Calculated properties

HSE06-D3(BJ)//r²SCAN+rVV10 predicts that the reaction Mg* + NbF5(g) → [1 Nb in Mg's place, with 3 F adsorbed]* + MgF2(g) at a top Mg atom (originally bonded to 5 O) on clean MgO(100) (surface area of 1.41 nm² per cell) (remark: not checked against measurements) has a reaction energy of the conversion of 0.09 eV. r²SCAN+rVV10 predicts that the reaction Hf* + TaF5(g) → [1 Ta in Hf's place, with 1 F adsorbed]* + HfF4(g) at a top Hf atom (originally bonded to 6 O) on pristine monoclinic HfO2(-111) (surface area of 1.31 nm² per cell) (remark: not checked against measurements) has a reaction energy of the conversion of -0.62 eV. rev-vdW-DF2//r²SCAN+rVV10 gives the reaction Al* + TiF4(g) → [1 Ti in Al's place, with 1 F adsorbed]* + AlF3(g) at a top Al atom (originally bonded to 3 O) on bare a-Al2O3 (surface area of 1.11 nm² per cell) (remark: not checked against measurements; one patch of a glass that a learned potential made) a reaction energy of the conversion of -0.51 eV. RPBE//r²SCAN+rVV10 gives the reaction Zr* + NbF5(g) → [1 Nb in Zr's place, with 1 F adsorbed]* + ZrF4(g) at a top Zr atom (originally bonded to 6 O) on pristine monoclinic ZrO2(-111) (surface area of 1.33 nm² per cell) (remark: not checked against measurements) a reaction energy of the conversion of -0.52 eV. ωB97M-V//r²SCAN+rVV10 gives the reaction Zn* + BBr3(g) → [1 B in Zn's place, with 1 Br adsorbed]* + ZnBr2(g) at a top Zn atom (originally bonded to 3 O) on clean (10-10) facet of wurtzite-structure ZnO (surface area of 1.34 nm² per cell) (remark: not checked against measurements) a reaction energy of the conversion of -4.14 eV. ωB97M-V//r²SCAN+rVV10 predicts that the reaction Ti* + HfCl4(g) → [1 Hf in Ti's place]* + TiCl4(g) at a top Ti atom (originally bonded to 5 O) on clean anatase TiO2(101) (surface area of 1.55 nm² per cell) (remark: not checked against measurements) has a reaction energy of the conversion of 0.16 eV. rev-vdW-DF2//r²SCAN+rVV10 predicts that the reaction In* + 2 Zn(CH3)2(g) → [2 Zn in In's place, with 1 CH3 adsorbed]* + In(CH3)3(g) at a top In atom (originally bonded to 5 O) on bare bixbyite In2O3(111) (1.78 nm² cell) (remark: not checked against measurements; a state may be metastable) has a reaction energy of the conversion of -0.25 eV. r²SCAN+rVV10 gives the reaction Y* + BCl3(g) → [1 B in Y's place]* + YCl3(g) at a top Y atom (originally bonded to 5 O) on bare bixbyite Y2O3(111) (1.94 nm² cell) (remark: not checked against measurements) a reaction energy of the conversion of 0.80 eV.